B1WC predicts that SbGaBr6 (R-3, rhombohedral) has a calculated minimum vertical band gap of 2.470 eV. r2SCAN0 gives GaB4As3PSb (P1) (at 12 GPa) a calculated minimum vertical band gap of 3.169 eV. SCAN0 gives KMgBiF6 (P312) (at 3 GPa) a calculated minimum vertical band gap of 6.855 eV. AM05 gives H-type La2Si2O7 (P-1) (+1.5% uniaxial strain along [010], other dimensions held) a calculated minimum vertical band gap of 4.682 eV.